Compound & Space group & Case & Theory & Remark & Formation energy E_f [eV] \\
\hline
InAl3N4 & Amm2, orthorhombic & neutral missing Al atom (v_Al) (site 1 of 2), 32-atom cell, from the pure elements & DFT-LDA & doubtful: it includes the strain energy of another functional's geometry & 9.70 \\